Simulation summary

With DFT-r2SCAN, we obtain for MnMoSrP2 in I-4m2 an absorption of a small sphere in water (400 to 700 nm) of 17 μm²/μm³ and an absorption of a small sphere in water (700 to 1350 nm) of 7.5 μm²/μm³.

Calculations on ZnRh3Y3 in Cmcm with DFT-r2SCAN yield a nearest neighbours (Rh–Zn) of 2.55 Å, a nearest neighbours (Rh–Rh) of 2.71 Å and a nearest neighbours (Y–Rh) of 2.82 Å.

With r2SCAN+U, we obtain for FeSr3NaO6 in R-3c a volume of 13.5 Å³ per atom.

With r2SCAN+rVV10, we obtain for C8H14O5 in P21 a mean Bader charge (C) of 0.55 e, a mean Bader charge (H) of 0.09 e and a mean Bader charge (O) of -1.13 e.

With r2SCAN+rVV10, we obtain for C5H12BaCl2O11P2 in C2/m a quadrupole coupling size (Cl) of 76.4 MHz and a highest NQR line (Cl) of 38.2 MHz.

Calculations on Ga5Ag7Ca in Imm2 with DFT-r2SCAN yield a mean Bader charge (Ca) of 1.42 e, a mean Bader charge (Ag) of -0.24 e and a mean Bader charge (Ga) of 0.05 e.

With r2SCAN+U, we obtain for UGaSrO5 in C2/c a mean electron mass of 3.90 electron masses.

Calculations on Ba6Sr8Ca in R-3 with DFT-r2SCAN yield an elastic constant (C15) of -0.6 GPa.

With DFT-r2SCAN, we obtain for SnZn4Ag3Sr2 in P-4m2 a colour CIELAB (L*) of 88, a colour CIELAB (a*) of -5, a colour CIELAB (b*) of 7 and a colour CIELAB (C*) of 8.

Calculations on ZrRb2Cl8 in C2/m with r2SCAN+rVV10 shifted to the HSE06 gap yield a refractive index at long wavelengths of 1.75, an electronic permittivity of 3.06, a refractive index at 589 nm of 1.80, a birefringence at long wavelengths of 0.278, a birefringence at 589 nm of 0.330 and a Abbe number of 21.

Calculations on NiRhIr in C2/m with DFT-r2SCAN yield a sizes of spin moments (with spin-orbit coupling, Ni) of 0.53 μB, a sizes of spin moments (with spin-orbit coupling, Rh) of 0.24 μB and a net spin moment (with spin-orbit coupling) of 0.83 μB per formula unit.

With r2SCAN+rVV10, we obtain for AuPtPdTe4 in Imma a mean Bader basin volume (Pd) of 18.1 Å³, a mean Bader basin volume (Pt) of 20.9 Å³, a mean Bader basin volume (Au) of 29.6 Å³ and a mean Bader basin volume (Te) of 28.7 Å³.

With DFT-r2SCAN, we obtain for FeHo2C4 in Ibam a field gradient Vzz (Fe) of -7.73 ×10²¹ V/m² and a field gradient's asymmetry (Fe) of 0.35.

Calculations on Mg8Ag6Zn in R-3 with DFT-r2SCAN yield a permittivity at 633 nm (ε1) of -14 and a permittivity at 633 nm (ε2) of 11.

With DFT-r2SCAN, we obtain for Pt9CuGa2 in P4/mmm a volume of 14.8 Å³ per atom.

Calculations on SrLi3P2 in C2/m with r2SCAN shifted to the HSE06 gap yield a theoretical onset above band gap of 0.91 eV, an onset of direct absorption at 10 per μm of 2.80 eV, a direct absorption at 589 nm of 5.0 per μm and an efficiency of an ideal solar cell 0.5 μm thick by direct absorption of 12.2 %.